Task: estimate the r2SCAN meta-GGA result for the (001) surface of Ca6Pt5Au [Immm] (14.7 Å film) (remark: doubtful).
Answer: work function Φ 2.93 eV